Computed values

tetragonal ordered Al₀.₅Ga₀.₅As (P4/mmm, #123), (110)-oriented surface, 10.7 Å thin film / PBE / mean distance to the nearest neighbour 2.591 Å / distance between the film's outermost nuclei 8.307 Å / shortest distance between two atoms 2.559 Å
orthorhombic IrMoO₅ (Amm2, #38), (010)-oriented surface, 5.9 Å thin film / PBE / mean distance to the nearest neighbour 1.890 Å / distance between the film's outermost nuclei 4.875 Å / shortest distance between two atoms 1.827 Å
NaBi (P4/mmm), (110) surface, 14.4 Å film / r2SCAN / mean distance to the nearest neighbour 3.271 Å / distance between the film's outermost nuclei 12.48 Å / shortest distance between two atoms 3.173 Å
tetragonal TaAs (I4₁md, #109), (110)-oriented surface, 7.3 Å thin film / PBEsol / mean distance to the nearest neighbour 2.532 Å / distance between the film's outermost nuclei 6.482 Å / shortest distance between two atoms 2.462 Å